First-principles data

WMoO6 (P-6) by r2SCAN meta-GGA -> magnetic moment 0.00 μB/atom
MgZrZn₄ (F4̄3m) by r2SCAN meta-GGA -> density 6.41 g/cm³, cohesive energy 2.37 eV/atom, states at Fermi level 0.463 per eV per atom